First-principles data

compound; theory; result
Ru (10-12) twin with Al and Ge; VASP (PBEsol); "work of separation 5.47 J/m²; embrittling potency 0.895 eV per solute; boundary expansion 0.792 Å"
MoC on 2.5 nm HfO2 and 0.7 nm SiO2, cap plane with 2 Al; DFT-PBE; work of separation 5.21 J/m²
TiC/2.2 nm HfO2/0.4 nm SiO2 gate stack with 1 La in the cap plane, 3 vacancies in the oxygen plane, 4 vacancies in the contact plane, and 1 N and 2 O in the second plane; DFT-PBE; work of separation 7.98 J/m²
TiN electrode on 2.75-nm-thick HfO2 and 0.4-nm-thick SiO2 with 1 La and 1 Sc atoms in the capping plane plus 3 oxygen-plane and 4 contact-plane vacancies; DFT-PBEsol; work of separation 7.84 J/m²
NbN-gated MOS stack of 1.4-nm-thick HfO2 on 0.87-nm-thick SiO2 incorporating 3 N at the oxygen plane, 4 Hf at the contact plane and 1 B at the second atomic plane; DFT-PBEsol; work of separation 7.99 J/m²
high-k/metal gate stack of ZrN, 1.8 nm HfO2 and 0.5 nm interfacial SiO2 with 1 Y at the cap plane, 3 atom(s) missing from the O plane and 4 missing from the contact plane; PBEsol rigid separation; work of separation 8.68 J/m²
WC-gated 2.3 nm HfO2 on 0.5 nm SiO2 IL (Y ×1 in cap plane, N ×3 in O plane); DFT-PBE; work of separation 7.02 J/m²
Cu Σ5(210) grain boundary co-doped with B and Zr; our DFT code (PBE); "work of separation 3.06 J/m²; segregation energy -1.59 eV per solute; boundary expansion 1.02 Å"